intermediate of the gas-phase ligand exchange RhCp(CO)2 + AlCl3 → RhCl(CO)2 + AlCpCl2, singlet state, old and new bonds both present; PBE0-D3(BJ)//ωB97X-D3(BJ) (remark: not checked against measurements); enthalpy at 298 K relative to the separated reactants -33.2 kJ/mol
Mg2Ru5B4 (Pbam, no. 55), geometry optimized at the r²SCAN level, axis convention c < a < b; PBEsol; ballistic conductance per area (across the (001) plane) 0.556 ×10¹⁵ S/m²; ballistic conductance per area (across the (100) plane) 0.272 ×10¹⁵ S/m²; ballistic conductance per area (across the (010) plane) 0.403 ×10¹⁵ S/m²; ballistic conductance per area (across the (110) plane) 0.344 ×10¹⁵ S/m²; ballistic conductance per area (across the (101) plane) 0.539 ×10¹⁵ S/m²; ballistic conductance per area (across the (011) plane) 0.549 ×10¹⁵ S/m²